r2SCAN+U run on SrV(PO4)2 in #12 finished: B/G ratio = 1.45, longitudinal acoustic velocity = 6.38 km s⁻¹, transverse elastic wave velocity vt = 3.83 km s⁻¹, average sound velocity = 4.23 km s⁻¹, Debye temperature θD = 541 K, minimum lattice contribution to the thermal conductivity = 1.4 W/m·K